{"formula": "gas-phase dissociative ionization e⁻ + ZnEt(NHtBu) → ZnEt + NHtBu⁺ (rearranged) + 2 e⁻", "xc": "B2GP-PLYP-D3(BJ)//ωB97X-D3(BJ)", "remark": "not checked against measurements", "thermochemical threshold energy at 0 K [eV]": 8.25}